hybrid DFT (HSE06) predicts that TlAt (thallium astatide) (Fm3̄m) (remark: without LO-TO splitting) has a highest zone-center phonon of 38 cm⁻¹.